single W adatom on clean Si(100)-p(2×2) with buckled dimers
functional: r²SCAN+rVV10
remark: this method missed its lab check on metal adatoms; it lies within the top layers, so is no ordinary adatom
adsorption energy relative to the free atom (negative = bound): -5.857 eV

Rh adatom on Cu(110)
functional: RPBE
remark: the same calculation in r2SCAN+rVV10 missed its lab check on metal adatoms
adsorption energy relative to the free atom (negative = bound): -3.989 eV

single Ru adatom on bare C54-TiSi2(001)
functional: RPBE
remark: the same calculation in r2SCAN+rVV10 missed its lab check on metal adatoms; the adatom is metastable, as it's lower once it enters or rearranges the surface; the thin slab distorts; the surface is metastable, as it has a lower form
adsorption energy relative to the free atom (negative = bound): -5.786 eV

Mo monomer on Ru(0001) with a quarter of the first-layer atoms replaced by Zn
functional: r²SCAN+rVV10
remark: this method missed its lab check on metal adatoms; the slab's magnetism may be an artefact; the added element's arrangement is assumed
adsorption energy relative to the free atom (negative = bound): -5.066 eV

Cu monomer on Co(0001) with a quarter of the first-layer atoms replaced by Si
functional: RPBE
remark: the same calculation in r2SCAN+rVV10 missed its lab check on metal adatoms; the added element's arrangement is assumed
adsorption energy relative to the free atom (negative = bound): -2.368 eV

Cu monomer on Mo(110) with a quarter of the first-layer atoms replaced by Ir
functional: r²SCAN+rVV10
remark: this method missed its lab check on metal adatoms; the added element's arrangement is assumed
adsorption energy relative to the free atom (negative = bound): -3.816 eV

isolated W adatom on W(211)
functional: PBEsol
remark: the same calculation in r2SCAN+rVV10 missed its lab check on metal adatoms
adsorption energy relative to the free atom (negative = bound): -8.157 eV

Ni adatom on Al(111)
functional: RPBE
remark: the same calculation in r2SCAN+rVV10 missed its lab check on metal adatoms
adsorption energy relative to the free atom (negative = bound): -3.658 eV

single N adatom on one-layer MoS₂
functional: r²SCAN+rVV10
remark: not checked against measurements; the adatom is metastable, as it's lower once it enters or rearranges the surface
adsorption energy relative to the free atom (negative = bound): -1.121 eV

N adatom on Ta(110)
functional: r²SCAN+rVV10
remark: not checked against measurements
adsorption energy relative to the free atom (negative = bound): -8.328 eV

isolated Ru adatom on clean β-Si₃N₄(0001)
functional: r²SCAN+rVV10
remark: this method missed its lab check on metal adatoms; the surface is metastable, as it has a lower form
adsorption energy relative to the free atom (negative = bound): -5.319 eV

a single Ge adatom on graphene
functional: rev-vdW-DF2
remark: not checked against measurements
adsorption energy relative to the free atom (negative = bound): -0.564 eV

single ruthenium atom supported on bare α-Al₂O₃(0001)
functional: PBEsol
remark: the same calculation in r2SCAN+rVV10 missed its lab check on metal adatoms; functionals disagree on its spin
adsorption energy relative to the free atom (negative = bound): -2.204 eV

single Ru adatom on bare CoSi2(111), ending in a Si-Co-Si trilayer
functional: rev-vdW-DF2
remark: the same calculation in r2SCAN+rVV10 missed its lab check on metal adatoms; functionals disagree on its spin
adsorption energy relative to the free atom (negative = bound): -7.139 eV

a single Ti adatom on Ni(111)
functional: RPBE
remark: the same calculation in r2SCAN+rVV10 missed its lab check on metal adatoms
adsorption energy relative to the free atom (negative = bound): -4.891 eV

isolated C adatom on the bare AlN(10-10) surface
functional: HSE06+D3(BJ)//r²SCAN+rVV10
remark: not checked against measurements
adsorption energy relative to the free atom (negative = bound): -4.430 eV